At the optB88-vdW level, LiAgCdSiSe3Te (#1) (remark: doubtful: it includes the strain energy of another functional's geometry) shows a mixing energy relative to Ag2CdSiSe3Te and Li2CdSiSe3Te in the Cm structure of -2.257 meV atom⁻¹.